Calculated properties

[HSE06-D3(BJ)//r2SCAN+rVV10 with a ωB97M-V cluster correction] H/Si(100)-(2×1) with H-Si-Si-H dimers, etch step (*Si)2(*SiH)SnF + HF(g) + H2O(g) → (*Si)2SnF2 + *SiH2 + H2O(g) (HF breaking the Sn-Si dimer bond, with H2O as the proton's relay; Sn in place of the reacting Si atom), 1.18 nm² cell (remark: r2SCAN+rVV10 missed its lab check on barriers): energy barrier from the adsorbed reactants to the transition state = 1.58 eV, transition-state energy relative to the separated reactants = 0.60 eV, Ea,rev (from adsorbed products) = 1.51 eV
[optB88-vdW//r2SCAN+rVV10] amorphous Ta2O5 with 4.7 OH per nm², reaction MoOF4 → MoOF3* + F*, 1.27 nm² cell (remark: r2SCAN+rVV10 missed its lab check on barriers; includes a surface proton's move; one patch of a glass that a learned potential made; the slab has a lower form): Ea from the adsorbed state = 0.59 eV
[RPBE//r2SCAN+rVV10] bare Ru(0001), reaction acetone → C3H5O* + H* (by C-H scission), 1.01 nm² cell (remark: r2SCAN+rVV10 missed its lab check on barriers): Ea from the adsorbed state = 0.46 eV, transition-state energy relative to the separated reactants = 0.72 eV
[RPBE//r2SCAN+rVV10] β-Si3N4(0001), surface coverage 6.0 NH2 nm⁻² and 6.0 NH nm⁻², reaction N-Hf(NMe2)3* + NH3 → N-Hf(NH2)(NMe2)2* + HNMe2 (co-reactant's ligand exchange; following N-H* + Hf(NMe2)4 → N-Hf(NMe2)3* + HNMe2; the grafted Hf is bonded to one NH and one NH2 of the surface), 1.50 nm² cell (remark: r2SCAN+rVV10 missed its lab check on barriers): activation barrier from the adsorbed state = 0.79 eV, transition-state energy relative to the separated reactants = 0.49 eV, Ea,rev (from adsorbed products) = 0.35 eV
[rev-vdW-DF2//r2SCAN+rVV10] amorphous WO3 with 4.1 OH per nm² (a model of tungsten's native oxide), reaction RuO4 → RuO4 (which only trades O with the surface, and is left with no bond to it), 1.46 nm² cell (remark: r2SCAN+rVV10 missed its lab check on barriers; one patch of a glass that a learned potential made; the saddle covers only part of the step; the saddle may be that of another motion): Ea from the adsorbed state = 1.11 eV, transition-state energy relative to the separated reactants = 0.62 eV
[r2SCAN+rVV10] bare Pt(111), reaction C5H14NSi* + H2O → SiMe3(NMe2) + OH* at a full inhibitor layer of (dimethylamino)trimethylsilane (bound by SiMe3(NMe2) → SiC5H14N* + ½ H2; 1.8 per nm²), 1.67 nm² cell (remark: this method missed its lab check on layers' densities and losses): Ea from the adsorbed state = 1.49 eV, transition-state energy relative to the separated reactants = 1.06 eV, final-state energy with products adsorbed, relative to reactants at infinite separation = 0.47 eV, net reaction energy with reactants and products at infinite separation = 1.73 eV, energy cost of desorbing the volatile by-product = 1.25 eV
[RPBE//r2SCAN+rVV10] adsorbate-free Mo(110), reaction aniline → NHPh* + H* (dissociative adsorption), 1.12 nm² cell (remark: r2SCAN+rVV10 missed its lab check on barriers): activation barrier from the adsorbed state = 0.86 eV, transition-state energy relative to the separated reactants = -0.42 eV, ΔE‡_rev = 0.87 eV
[ωB97M-V//r2SCAN+rVV10 with a CCSD(T) cluster correction] otherwise H-saturated Ge(001)-2×1 with in-plane strain ε∥ = +1.5%, reaction Cl* + H* → HCl(g) (recombinative desorption; both atoms leave one Ge atom) with both atoms from the first of two neighbouring top atoms that aren't dimerised (GeH-Cl and GeH-H), 2.64 nm² cell (remark: r2SCAN+rVV10 missed its lab check on barriers): forward activation energy = 2.19 eV, Ea,rev (from adsorbed products) = 0.74 eV
[optB88-vdW//r2SCAN+rVV10] hydroxylated wurtzite ZnO(0001) (5.6 bridging OH/nm²), reaction O-H* + SiMe3(NMe2) → O-SiMe3* + HNMe2 (SiMe3(NMe2) = (dimethylamino)trimethylsilane), 1.08 nm² cell (remark: r2SCAN+rVV10 missed its lab check on barriers; a lower path may exist; includes a rearrangement of the surface; the polar slab has an unscreened field): Ea from the adsorbed state = 0.92 eV
[r2SCAN+rVV10] a-Al2O3 slab with 7.2 surface OH per nm², reaction C4H4N* + H2 → pyrrole + H* at a full inhibitor layer of pyrrole (bound by pyrrole + OH* → C4H4N* + H2O; 2.7 per nm²), 1.11 nm² cell (remark: this method missed its lab check on layers' densities and losses; a higher saddle may lie on the way; one patch of a glass that a learned potential made; the slab has a lower form): Ea from the adsorbed state = 1.71 eV, transition-state energy relative to the separated reactants = 1.59 eV
[HSE06-D3(BJ)//r2SCAN+rVV10] hydroxylated (101) surface of α-cristobalite SiO2, 4.9 OH nm⁻², all single silanols, reaction O-SiMe3* + Hf(NEtMe)4 → O-Hf(NEtMe)3* + SiMe3(NEtMe) (inhibitor's displacement; following O-H* + SiMe3(NMe2) → O-SiMe3* + HNMe2; the grafted Si is bonded to one O of the surface), 1.63 nm² cell (remark: not checked against measurements; a higher saddle may lie on the way): activation barrier from the adsorbed state = 2.55 eV, transition-state energy relative to the separated reactants = 1.36 eV
[ωB97M-V//r2SCAN+rVV10] AlN(10-10), with one NH2 on each top Al and one H on each top N, reaction N-H* + SiH3(NiPr2) → N-SiH3* + HNiPr2 (first ligand exchange), 0.93 nm² cell (remark: r2SCAN+rVV10 missed its lab check on barriers; a higher saddle may lie on the way): activation barrier from the adsorbed state = 1.02 eV, transition-state energy relative to the separated reactants = 0.41 eV, Ea,rev (from adsorbed products) = 1.01 eV, ΔE‡_overall, largest rise from any state to a subsequent one, desorption step included = 1.02 eV
[r2SCAN on r2SCAN+rVV10 geometries] hydrogenated amorphous silicon carbonitride (SiCN:H) with 39% H (modelled as Si36N22C28H54), reaction Si-N + HBr → Si-Br + H-N of one molecule with one Si-N bond, at one 1.77 Å bond picked as typical, with the attacked Si bonded to 3 N and 1 C, and the leaving N to 3 Si at angles of 118° and 122° to the bond (remark: barely checked against measurements; the glass is a bond-switching model; probably about 0.2 eV too low, to judge by coupled cluster on molecules; the highest of 2 saddles; the molecule is no longer intact at the start): transition-state energy above the molecule's lowest state beside the bond = 0.87 eV
[HSE06-D3(BJ)//r2SCAN+rVV10] hydroxylated monoclinic ZrO2(-111) with 4.5 bridging OH nm⁻², reaction C2H3O2* + H2 → AcOH + H* at a full inhibitor layer of acetic acid (bound by AcOH + OH* → C2H3O2* + H2O; 4.5 per nm²), 1.33 nm² cell (remark: r2SCAN+rVV10 missed its lab check on layers' densities and losses; an unconfirmed saddle): Ea from the adsorbed state = 1.06 eV, transition-state energy relative to the separated reactants = 0.83 eV
[RPBE//r2SCAN+rVV10] fluorinated monoclinic HfO2(-111) surface at a F coverage of 18.3 nm⁻², ligand transfer F* + Sn(acac)2 → acac* + SnF(acac), which hands acac to a top Hf atom (originally bonded to 5 F and 3 O), 1.31 nm² cell (remark: r2SCAN+rVV10 missed its lab check on barriers; a lower path may exist; crowded by its periodic images; the starting site has a lower form; the surface is metastable, as it has a lower form): intrinsic activation energy (relative to the adsorbed reactant) = 0.60 eV, transition-state energy relative to the separated reactants = 1.11 eV, reverse activation barrier relative to the adsorbed products = 1.93 eV
[r2SCAN+rVV10] bare TiN(100), reaction MoO2Cl2 → MoO2Cl* + Cl* at a full inhibitor layer of acetylacetone (enol) (bound by Hacac → C5H7O2* + ½ H2; 3.4 per nm²), 1.78 nm² cell (remark: not checked against measurements; the adsorbed precursor is ionized, so this holds only at about one per cell): Ea from the adsorbed state = 1.22 eV
[HSE06-D3(BJ)//r2SCAN+rVV10] clean GaN(10-10), reaction N2H4(g) → N2H3* + H* (dissociative adsorption; N2H3 goes to the Ga atom and H to the N atom) at two bonded surface atoms (bare Ga and bare N), 1.32 nm² cell (remark: r2SCAN+rVV10 missed its lab check on barriers): activation barrier from the adsorbed state = 0.63 eV, transition-state energy relative to the separated reactants = -1.47 eV, ΔE‡_rev = 1.66 eV
[optB88-vdW//r2SCAN+rVV10] bare Cu(111), reaction Si(nPr)(OMe)3 → Si(nPr)(OMe)2* + OMe* (Si(nPr)(OMe)3 = trimethoxy(propyl)silane), 1.48 nm² cell (remark: r2SCAN+rVV10 missed its lab check on barriers): Ea from the adsorbed state = 1.25 eV, transition-state energy relative to the separated reactants = 0.16 eV
[optB88-vdW//r2SCAN+rVV10] clean C54-TiSi2(001) surface, reaction C3H9Si* + H2O → C3H10Si + OH* at a full inhibitor layer of (dimethylamino)trimethylsilane (bound by SiMe3(NMe2) → SiC3H9* + C2H6N*; 1.3 per nm²), 1.57 nm² cell (remark: r2SCAN+rVV10 missed its lab check on layers' densities and losses; the slab has a lower form): Ea from the adsorbed state = 0.53 eV, transition-state energy relative to the separated reactants = -0.10 eV, final-state energy with products adsorbed, relative to reactants at infinite separation = -1.42 eV, net reaction energy with reactants and products at infinite separation = -0.67 eV, energy cost of desorbing the volatile by-product = 0.75 eV
[ωB97M-V//r2SCAN+rVV10] amorphous Si2N2O surface model with NH2, OH and NH groups at respective areal densities of 1.7, 3.4 and 3.4 nm⁻², reaction OH* + BuSH → SBu* + H2O (BuSH = butanethiol), 1.18 nm² cell (remark: r2SCAN+rVV10 missed its lab check on barriers; its edge-sharing tetrahedra may be unusually reactive; one patch of a glass that a learned potential made; the slab has a lower form): Ea from the adsorbed state = 1.57 eV, transition-state energy relative to the separated reactants = 0.84 eV
[rev-vdW-DF2//r2SCAN+rVV10] H/Ge(001)-(2×1) (H on the remaining sites, one As at the other end of the first atom's dimer), reaction Cl* + H* → HCl(g) (recombinative desorption) at neighbouring atoms of two dimers in one row (Ge-Cl and Ge-H), no H on As, 2.56 nm² cell (remark: r2SCAN+rVV10 missed its lab check on barriers; no saddle was found): forward activation energy = 1.85 eV
[HSE06-D3(BJ)//r2SCAN+rVV10] clean Si(001)-2x1, one subsurface Ge just under the site, reaction Si2H6(g) → Si2H5* + H* (dissociative adsorption) at the two atoms of one dimer (bare Si and bare Si), 2.36 nm² cell (remark: r2SCAN+rVV10 missed its lab check on barriers): activation barrier from the adsorbed state = 0.22 eV, transition-state energy relative to the separated reactants = -0.62 eV, ΔE‡_rev = 2.09 eV, overall energy barrier (largest rise from any state to a later one) = 0.22 eV